With r2SCAN+rVV10, we obtain for ScBr₂I (space group #12) a theoretical density of 4.574 g cm⁻³, an average nearest-neighbor distance ⟨d_NN⟩ of 2.864 Å, a cell parameter a of 12.60 Å, a length of lattice vector b of 3.634 Å, a lattice parameter c of 5.967 Å and a conventional unit cell angle β of 118.2 degrees. Calculations on NiAs-type NbS (uniaxial strain ε = +2% along [1-100]) with mBEEF yield a near-Fermi-level density of states (DOS, window half-width ≈ 0.2 eV) of 0.624 states/eV per atom, a mean carrier speed at the Fermi energy of 5.580 10⁵ m/s, a strain energy of 2.869 meV atom⁻¹ and an applied uniaxial stress (σ > 0 for tension) of 3.613 GPa. Calculations on ZnPd₂Ir (space group #139) with DFT-LDA yield a near-Fermi-level density of states (DOS, window half-width ≈ 0.2 eV) of 1.224 states/eV per atom and a mean carrier speed at the Fermi energy of 2.076 10⁵ m/s. With DFT (r2SCAN), we obtain for Al₂InYN₄ (space group #82) an electron effective mass m* of 0.26 mₑ. Calculations on GaAuYMg (space group #216) with BEEF-vdW (remark: without LO-TO splitting) yield an ω_max(Γ) of 205 cm⁻¹. Calculations on Ti₃ZrHf₂N₆ (space group #12) with PET-OMat-S (machine-learned potential) yield an isotropic aggregate V_S of 4.072 km/s and an elastic-constant Debye temperature T_D of 609.9 K. With HSE12s+SOC, we obtain for Ti4Ru3Cu (space group Pmmm) a calculated bandgap energy of 0.00 eV. With hybrid DFT (HSE06), we obtain for YPt3P (space group P4mm) (-2% biaxial strain in the (001) plane) a near-Fermi-level density of states (DOS, window half-width ≈ 0.2 eV) of 0.291 states/eV per atom, a strain energy of 13.91 meV atom⁻¹ and a mean in-plane stress σ_∥ (positive = tensile) of -6.484 GPa.